First-principles data

the reaction Ru(C6H6)* + O* → Ru* + cyclo[CH(O)CHCHCHCHCH]* on Ru(10-15) was studied in r²SCAN+rVV10//rev-vdW-DF2 (remark: this method puts whole depositions too far uphill), where its reaction energy (each species adsorbed separately) equals 1.65 eV.

Within rev-vdW-DF2, the surface reaction C$_2$H$_6$(a) → C$_2$H$_5$(a) + H(a) on the N termination of ε-TaN(10$\bar{1}$1) (remark: not checked against measurements) is found to have a reaction energy (each species adsorbed separately) of -0.99 eV.

Within RPBE//rev-vdW-DF2, SiH$_3$Br(ads) → SiH$_3$(ads) + Br(ads) on the Mo(110) surface (remark: not checked against measurements) is found to have a reaction energy (each species adsorbed separately) of -0.95 eV.

cyclo[C(CH$_3$)CH$_2$CH$_2$CH$_2$CH$_2$]_ads → cyclo[C(CH$_3$)CH$_2$CH$_2$CH$_2$CH]_ads + H_ads at the rhodium (111) surface was studied in r²SCAN+rVV10//rev-vdW-DF2 (remark: not checked against measurements; the slab's lower magnetic state isn't used), where its reaction energy (each species adsorbed separately) equals -0.59 eV.

Within optB88-vdW//rev-vdW-DF2, the reaction Co(iPr-amd)* → Co(CH3CH(CH3)NC(CH3)NC(CH3)CH3)* + H* on Co/Si-terminated CoSi(100) (iPr-amd: N,N'-diisopropylacetamidinate) (remark: this method puts whole depositions too far uphill) is found to have a reaction energy (each species adsorbed separately) of 0.20 eV.

Within RPBE//rev-vdW-DF2, the reaction Al(EtCp)(CH3)2* → Al(EtCp)(CH3)* + CH3* on Al-terminated RuAl(100) (remark: this method puts whole depositions too far uphill) is found to have a reaction energy (each species adsorbed separately) of 0.12 eV.

Within optB88-vdW//rev-vdW-DF2, dissociation of adsorbed WF$_2$ into WF* and F* on Si-terminated t-WSi$_2$(112) (tetragonal) (remark: this method puts whole depositions too far uphill) is found to have a reaction energy (each species adsorbed separately) of -1.30 eV.

SiFN(CH$_3$)$_2$_ad → SiN(CH$_3$)$_2$_ad + F_ad on TiSi$_2$(021) (C49 phase, Si termination, axes b > c > a) was studied in r²SCAN+rVV10//rev-vdW-DF2 (remark: not checked against measurements), where its reaction energy (each species adsorbed separately) equals -0.10 eV.